Within transition-state theory on r2SCAN+rVV10, a single niobium adatom at a close-packed step of Mo(110) (remark: this method missed its lab check on barriers; the slab's magnetism may be an artefact) is found to have a rate constant k(25 °C) per path for terrace hops of 18000 s⁻¹, a rate constant k(100 °C) per path for terrace hops of 730000 s⁻¹, a rate constant k(250 °C) per path for terrace hops of 5e+07 s⁻¹ and a rate constant k(400 °C) per path for terrace hops of 5.1e+08 s⁻¹.